First-principles data

Q: What does HSE06+D3(BJ) give for a neutral Te-on-Au antisite in AuInTe2 (Pbcn) (32-atom cell, from the pure elements) (remark: doubtful: it includes the strain energy of another functional's geometry)?
A: The formation energy is 0.80 eV.

Q: What does PET-MAD-S 1.6 (machine-learned potential) give for a neutral B interstitial in TaMo2RuGe8 (Pm) (24-atom cell, from the pure elements)?
A: The formation energy is 1.96 eV.

Q: What does r²SCAN give for a neutral Th-on-Os antisite in ThOsSi3 (I4mm) (25-atom cell, from the pure elements)?
A: The formation energy is 6.13 eV.

Task: estimate the PBEsol result for a neutral tungsten self-interstitial in AgBiW2O8 (C2/m) (24-atom supercell, referenced to the pure elements).
Answer: formation energy 3.21 eV

Q: What does PBEsol give for a neutral Ge vacancy (site 4 of 5) in SnGe11 (C222) (24-atom cell, Sn-rich)?
A: The formation energy is 2.14 eV.

Q: What does PBEsol give for a neutral copper vacancy (site 2 of 2) in RhCu2In (I-4m2) (32-atom supercell, referenced to the pure elements)?
A: The formation energy is 0.88 eV.

Task: estimate the AM05 result for a neutral ruthenium-on-tin antisite defect in TiRuIrSn (I-4m2) (32-atom supercell, referenced to the pure elements) (remark: doubtful: it includes the strain energy of another functional's geometry).
Answer: formation energy 1.40 eV

Q: What does PET-OMat-S (machine-learned potential) give for a neutral Ta-on-Te antisite (next to 3 Cu and 1 Ta) in Cu6TaVTe8 (P-4m2) (32-atom cell, from the pure elements)?
A: The formation energy is 5.00 eV.

Q: What does SOGGA11 give for a neutral yttrium-on-iridium antisite defect in Y4RuIr2 (R-3m) (28-atom supercell, referenced to the pure elements) (remark: doubtful: it includes the strain energy of another functional's geometry)?
A: The formation energy is 4.20 eV.

Task: estimate the SOGGA11 result for a neutral phosphorus self-interstitial in InGa4P3As2 (I-4m2) (30-atom supercell, referenced to the pure elements) (remark: doubtful: it includes the strain energy of another functional's geometry).
Answer: formation energy 2.79 eV

Task: estimate the PBEsol result for a neutral lanthanum vacancy in LaAl2Si2 (P-3m1) (45-atom supercell, referenced to the pure elements) (remark: doubtful).
Answer: formation energy 3.57 eV

Task: estimate the r²SCAN result for a neutral arsenic-on-mercury antisite defect in HgSnAs2 (I-42d) (32-atom supercell, referenced to the pure elements).
Answer: formation energy 1.50 eV

Task: estimate the TM result for a neutral niobium vacancy (site 2 of 4) in Nb15Ru (Pm-3m) (niobium-rich, 32 atoms/cell) (remark: doubtful: it includes the strain energy of another functional's geometry).
Answer: formation energy 2.61 eV

Q: What does HSE06 give for a neutral silver vacancy (site 2 of 2) in LaAu10Ag2 (P-1) (26-atom supercell, referenced to the pure elements) (remark: doubtful: it includes the strain energy of another functional's geometry)?
A: The formation energy is 0.60 eV.

Task: estimate the r²SCAN result for a neutral yttrium vacancy in YNiO3 (R-3c) (40-atom supercell, referenced to the pure elements) (remark: doubtful: the cell's symmetry or starting geometry may have kept it from a lower structure).
Answer: formation energy 11.55 eV

Task: estimate the PBEsol+D3(BJ) result for a neutral tellurium vacancy (site 1 of 3) in Sb2SSeTe (P1) (30-atom supercell, referenced to the pure elements) (remark: doubtful: it includes the strain energy of another functional's geometry).
Answer: formation energy 1.71 eV